DFT results

crystal & space group & system & functional & remark & result & expt. \\
\hline
NbSe$_{2}$I$_{2}$ & C2/m & - & HSE06 hybrid DFT & - & calculated energy band gap 1.82 eV & - \\
Cs$_{3}$AsTe$_{3}$ & P2$_{1}$/c & - & r2SCAN+rVV10 & - & calculated density 4.44 g/cc; energy above the lowest-energy combination of other phases 21 meV/atom; cohesion energy 2.77 eV per atom & - \\
rock-salt lead telluride & - & - & HSE06 hybrid DFT & - & valence band complexity factor N$_{v}$*K* from HSE06 5.5; minimum effective mass of holes over all directions at the HSE06 level 0.06 m₀; m$_{h}$* in the heaviest direction (HSE06) 0.06 m₀; smallest HSE06-calculated vertical energy distance from the hole band to the next band near the VB edge 0.84 eV; assured N$_{v}$*K* for holes (HSE06) 5.5; assured valence-band density of states effective mass at the HSE06 level 0.19 m₀ & - \\
CoScGe & P$\bar{6}$2m & - & r2SCAN meta-GGA & the magnetic order is undecided & largest atomic magnetic moment 1.51 Bohr magnetons; magnetic polarization J 0.09 T; Fermi-level spin polarization magnitude 2 %; energy gain of the FM state over the most stable alternative spin configuration -35 meV per magnetic atom & - \\
BeZn$_{2}$CdTe$_{4}$ & P$\bar{4}$m2 & - & r2SCAN+rVV10 & - & net magnetization 0.00 μ_B/atom & - \\
AlMo$_{2}$Si$_{3}$ & P3$_{1}$12 & - & r2SCAN, with independent particles & - & optical constant k of the film at 365 nm 2.16; n (film, λ = 365 nm) 4.06 & - \\
Ti$_{4}$CsGe$_{2}$Si$_{2}$Te$_{4}$ & Cmm2 & - & r2SCAN meta-GGA & - & heat of formation -0.75 eV per atom & - \\
TaCu$_{2}$AgTe$_{4}$ & P$\bar{4}$2m & temperature: 300 & Boltzmann equation in PET-MAD, on a structure that the potential relaxed and DFT didn't & - & mean phonon thermal conductivity κ$_{ph}$ at 300 K from the Peierls-Boltzmann equation with a learned interatomic potential 3.17 W/m-K; κ$_{L}$ along the highest-κ$_{L}$ direction (BTE, MLIP, 300 K) 3.49 W/m-K; lowest directional lattice thermal conductivity at 300 K from the Boltzmann transport equation with a machine-learning interatomic potential 2.53 W/m-K; κ$_{L}$ anisotropy (max/min) at 300 K from the phonon BTE with an ML potential 1.38; average isotopically pure lattice thermal conductivity at 300 K (BTE, machine-learning potential) 3.19 W/m-K; phonon ⟨Γ/ω⟩ at 300 K (MLIP, BTE) 1.87 % & - \\
alpha-tantalum oxyphosphate & - & - & r2SCAN+rVV10 & - & compression modulus 82 GPa & - \\
AlNaK$_{2}$H$_{2}$F$_{4}$ & I4/mmm & - & r2SCAN+rVV10 & - & heat of formation -2.45 eV per atom & - \\
Zr3BeB5 & P2/m & - & r2SCAN meta-GGA & - & calculated density 5.79 g/cc; energy above the lowest-energy combination of other phases 5 meV/atom; cohesion energy 6.70 eV per atom; DOS at the Fermi level 0.18 per eV per atom & - \\
scandium aluminate & P6$_{3}$mc & - & r2SCAN meta-GGA & - & calculated density 3.85 g/cc; energy above the lowest-energy combination of other phases 38 meV/atom; cohesion energy 6.77 eV per atom & ScAlO3 (perovskite, Pnma): density 4.28 g/cm³ \\
(010)-oriented Ga$_{7}$AsN$_{8}$ surface & Cmc2$_{1}$ & - & r2SCAN+rVV10 & - & E$_{surf}$ 0.19 J m-2 & - \\
Mg$_{6}$LuKS$_{8}$ & P$\bar{3}$m1 & - & r2SCAN meta-GGA & - & heat of formation -1.76 eV per atom & - \\
HgS & Pnma & (210) surface & r2SCAN+D4 & - & E$_{surf}$ 0.30 J m-2 & - \\
Ga$_{2}$Ca$_{2}$O$_{5}$ & Ima2 & - & r2SCAN meta-GGA & - & heat of formation -2.63 eV per atom & - \\